Within HSE06-D3(BJ)//r²SCAN+rVV10, the etch step (*Si)(*SiH)2Si• + SF4(g) → (*Si)(*SiH)2SiF + SF3(g) (the dangling bond taking F from SF4) on hydrogen-terminated silicon (110) with one Si-H bond per top-layer atom (in-plane cell area of 1.25 nm²) (remark: not checked against measurements) is found to have an adsorption energy before reaction (negative if bound) of -0.31 eV.

Within r²SCAN+rVV10, the ligand transfer O* + CH3COCl → O-CO(CH3)* + Cl*, which hands Cl to a top Si atom (originally bonded to 4 O) on a-SiO2 with 1.4 free OH/nm² (cell area 1.45 nm²) (remark: not checked against measurements; one patch of a glass that a learned potential made; the site is in a strained three-membered ring; the surface is metastable, as it has a lower form) is found to have an adsorption energy before reaction (negative if bound) of -0.96 eV, a reaction energy (from the separated reactants to the product) of -1.56 eV and a reaction energy (from the separated reactants to the product, at the best site found) of -1.72 eV.